DFT results

Crystal & Case & Functional & Remark & Infrared intensity (per cell, field normal to the surface) [km/mol] \\
\hline
a-SiO$_2$ with 4.1 surface OH sites per nm² & band of the O-C stretch of CH3 bonded to O (3 modes per cell) at the reacting site after the step O-H* + Si(nPr)(OMe)3 → O-Si(nPr)(OMe)2* + MeOH, cell area 1.5 nm² & rev-vdW-DF2 & not checked against measurements; one small patch, and a learned potential made the glass; the product may have lower forms & 70 \\
clean Si(111)-2×2 with adatoms & band of the symmetric Si-H stretch of SiH2 bonded to Cl and Si (one mode per cell) at the reacting site after the step SiH2Cl2(g) → SiH2Cl* + Cl* (at an adatom and the nearest rest atom (bare Si and bare Si)), 1.5 nm² cell & DFT (PBEsol) & not checked against measurements; the product may have lower forms & 5.3 \\